Calculations on PbZnTi2 (space group P4/mmm) with LDA yield a mean density of states in a window of roughly ±0.2 eV centred on E_F of 0.775 states/eV per atom and a mean Fermi velocity ⟨v_F⟩ of 3.581 10⁵ m/s.
Calculations on NiCu2 (space group P-3m1) (+2.25% uniaxial strain along [11-20], other dimensions held) with r2SCAN yield a mean density of states in a window of roughly ±0.2 eV centred on E_F of 0.583 states/eV per atom, a mean Fermi velocity ⟨v_F⟩ of 4.886 10⁵ m/s, a strain energy E_s of 5.277 meV atom⁻¹ and a σ_uniaxial (tensile > 0) of 6.395 GPa.
With HSE06, we obtain for A15 InNb3 (ε_biax = -0.5% in the (110) plane) a mean density of states in a window of roughly ±0.2 eV centred on E_F of 1.170 states/eV per atom, a strain energy E_s of -0.906 meV atom⁻¹ and a mean in-plane stress σ_∥ (positive = tensile) of 0.714 GPa.
Calculations on Nb2IrZn (space group P4/mmm) with MS2 yield a mean density of states in a window of roughly ±0.2 eV centred on E_F of 0.761 states/eV per atom and a mean Fermi velocity ⟨v_F⟩ of 4.560 10⁵ m/s.
Calculations on Al5N2P2Sb (space group R3m) (+2.25% strain applied along the [11-20] axis) with r2SCAN yield a mean density of states in a window of roughly ±0.2 eV centred on E_F of 0.159 states/eV per atom and a σ_uniaxial (tensile > 0) of 1.691 GPa.
With r2SCAN, we obtain for Zr4PtCu (space group Cmmm) a mean density of states in a window of roughly ±0.2 eV centred on E_F of 0.709 states/eV per atom, a direction-averaged Drude plasma frequency of 3.530 eV and a bulk resistivity × MFP, directional mean of 15.62 10⁻¹⁶ Ω m².
With HSE12s, we obtain for Ir2Ti2Eu (space group I4/mmm) (constrained to the CaTi2Ir2 lattice) a mean density of states in a window of roughly ±0.2 eV centred on E_F of 0.603 states/eV per atom, an electron spin polarization in an energy window around E_F of 43.09 % and a maximum site-projected spin moment of 7.008 μ_B.
With r2SCAN, we obtain for SnCoMg2 (space group P63/mmc) (-1% strain applied along the [11-20] axis) a mean density of states in a window of roughly ±0.2 eV centred on E_F of 0.540 states/eV per atom, a strain energy E_s of 0.659 meV atom⁻¹ and a σ_uniaxial (tensile > 0) of -1.270 GPa.
Calculations on MoHfGe4 (space group C2/m) with HSE06 yield a mean density of states in a window of roughly ±0.2 eV centred on E_F of 0.250 states/eV per atom.
Calculations on NbGe (space group P63/mmc) (constrained to the HfGe lattice) with HISS+SOC yield a mean density of states in a window of roughly ±0.2 eV centred on E_F of 0.866 states/eV per atom and a mean Fermi velocity ⟨v_F⟩ of 4.138 10⁵ m/s.
With PBEsol, we obtain for AlAgNi (space group Cmcm) (constrained to the NiCuAl lattice) a mean density of states in a window of roughly ±0.2 eV centred on E_F of 0.267 states/eV per atom.
With PBEsol, we obtain for RuTa (space group Pmmn) (constrained to the MoRu lattice) a mean density of states in a window of roughly ±0.2 eV centred on E_F of 1.166 states/eV per atom and a mean Fermi velocity ⟨v_F⟩ of 3.815 10⁵ m/s.
Calculations on CuTaHf2 (space group P4/mmm) with optB88-vdW yield a mean density of states in a window of roughly ±0.2 eV centred on E_F of 1.040 states/eV per atom and a mean Fermi velocity ⟨v_F⟩ of 3.169 10⁵ m/s.
Calculations on CoAlF6 (space group R-3) with r2SCAN (remark: doubtful: the run may have ended in a false, metastable or unconverged electronic or spin state) yield a mean density of states in a window of roughly ±0.2 eV centred on E_F of 0.649 states/eV per atom and an electron spin polarization in an energy window around E_F of -100 %.
Calculations on Cu4Ag2Pt (space group I4/mmm) with rMS-RPBEl yield a mean density of states in a window of roughly ±0.2 eV centred on E_F of 0.345 states/eV per atom.
Calculations on InTi6Ge (space group P-6m2) with MS2 yield a mean density of states in a window of roughly ±0.2 eV centred on E_F of 0.757 states/eV per atom.
Calculations on SnZrSe2Te2 (space group P3m1) with SCAN+rVV10 yield a mean density of states in a window of roughly ±0.2 eV centred on E_F of 0.182 states/eV per atom.
With PBEsol, we obtain for AuNiZr2 (space group P4mm) a mean density of states in a window of roughly ±0.2 eV centred on E_F of 0.680 states/eV per atom, a mean Fermi velocity ⟨v_F⟩ of 3.734 10⁵ m/s, an arithmetic mean of the Voigt and Reuss shear moduli of 54.05 GPa, a Hill-averaged Young's modulus of 143.5 GPa, an elastic modulus C11 of 188.1 GPa and an elastic modulus C12 of 107.0 GPa.
Calculations on TiWNb2C4 (space group Cm) with PBEsol yield a mean density of states in a window of roughly ±0.2 eV centred on E_F of 0.758 states/eV per atom, an arithmetic mean of the Voigt and Reuss shear moduli of 124.8 GPa, a Hill-averaged Young's modulus of 327.7 GPa, a ν_H of 0.313, a polycrystalline longitudinal sound velocity of 7.178 km/s and a v_t (polycrystal) of 3.745 km/s.
With PBEsol, we obtain for Ga2AgV (space group P4/mmm) a mean density of states in a window of roughly ±0.2 eV centred on E_F of 0.442 states/eV per atom, an arithmetic mean of the Voigt and Reuss shear moduli of 44.90 GPa, a Hill-averaged Young's modulus of 120.6 GPa, an elastic modulus C11 of 260.8 GPa, an elastic modulus C12 of 41.67 GPa and an elastic modulus C13 of 93.86 GPa.
In the lab, unstrained FeSrO3 (cubic perovskite, Pm-3m) shows an ordered moment of 2.7 μB (for Fe, spiral order, near-stoichiometric oxygen). With WC, we obtain for cubic perovskite FeSrO3 (+4.5% uniaxial deformation along [001], cell otherwise fixed) a mean density of states in a window of roughly ±0.2 eV centred on E_F of 0.231 states/eV per atom, an electron spin polarization in an energy window around E_F of -25.73 % and a maximum site-projected spin moment of 2.813 μ_B.
Calculations on WRb2OCl5 (space group I4mm) (-0.75% strain applied along the [001] axis) with BLYP yield a mean density of states in a window of roughly ±0.2 eV centred on E_F of 0.452 states/eV per atom.
With LDA, we obtain for SnSi4C3Ge2 (space group Cm) a mean density of states in a window of roughly ±0.2 eV centred on E_F of 0.105 states/eV per atom.
Calculations on CsCl-type PdLi (ε_biax = +3% in the (111) plane) with PBEsol yield a mean density of states in a window of roughly ±0.2 eV centred on E_F of 0.352 states/eV per atom, a mean Fermi velocity ⟨v_F⟩ of 7.537 10⁵ m/s, a strain energy E_s of 11.04 meV atom⁻¹ and a mean in-plane stress σ_∥ (positive = tensile) of 4.603 GPa.
Calculations on Ir2LaB2N (space group I4/mmm) (+0.8% strain applied along the [001] axis) with r²SCAN+rVV10+SOC yield a mean density of states in a window of roughly ±0.2 eV centred on E_F of 0.191 states/eV per atom, a strain energy E_s of 0.585 meV atom⁻¹ and a σ_uniaxial (tensile > 0) of 1.897 GPa.
Calculations on Ta5Zr (space group Cmmm) with rev-vdW-DF2 yield a mean density of states in a window of roughly ±0.2 eV centred on E_F of 1.528 states/eV per atom.
Calculations on Ru3VB (space group Pm-3m) with HSE06 yield a mean density of states in a window of roughly ±0.2 eV centred on E_F of 0.351 states/eV per atom.
With TASK, we obtain for GaCo3Sc2 (space group R-3m) (+1% strain applied along the [1-100] axis) a mean density of states in a window of roughly ±0.2 eV centred on E_F of 1.097 states/eV per atom.
Calculations on Ni8CrV (space group P4/m) (ε_biax = +2.4% in the (001) plane) with mBEEF yield a mean density of states in a window of roughly ±0.2 eV centred on E_F of 1.139 states/eV per atom, a strain energy E_s of 8.553 meV atom⁻¹ and a mean in-plane stress σ_∥ (positive = tensile) of 4.825 GPa.
With PBEsol, we obtain for ZnCuZrHf (space group P4mm) (constrained to the HfZrPdZn lattice) a mean density of states in a window of roughly ±0.2 eV centred on E_F of 1.151 states/eV per atom, a mean Fermi velocity ⟨v_F⟩ of 2.107 10⁵ m/s, a direction-averaged Drude plasma frequency of 3.580 eV, an intraband plasma frequency ω_p (E ∥ ab) of 3.761 eV, a Drude ħω_p (c-axis component) of 3.185 eV and a bulk resistivity × MFP, directional mean of 11.91 10⁻¹⁶ Ω m².
With HSE06, we obtain for ZnCaGe (space group P4/nmm) a mean density of states in a window of roughly ±0.2 eV centred on E_F of 0.146 states/eV per atom, an arithmetic mean of the Voigt and Reuss shear moduli of 38.15 GPa, a Hill-averaged Young's modulus of 93.07 GPa, an elastic modulus C11 of 113.3 GPa, an elastic modulus C12 of 22.20 GPa and an elastic modulus C13 of 33.02 GPa.
With HSEsol, we obtain for PtRhRuMo (space group Pmmm) a mean density of states in a window of roughly ±0.2 eV centred on E_F of 0.637 states/eV per atom and a mean Fermi velocity ⟨v_F⟩ of 5.186 10⁵ m/s.